First-principles data

Formula  System  Method  Remark  Fermi level, counted upwards from the conduction band minimum, at which the ion takes two electrons and parts into a neutral O vacancy and a distant ion (charge +1) [eV]
F on O's site in amorphous In-Ga oxide (In:Ga = 1:5)  at an O site originally bonded to Ga at 1.83 Å, Ga at 1.85 Å, In at 2.13 Å  HSE06  a learned potential made the glass; not checked against measurements; one site in one model  0.31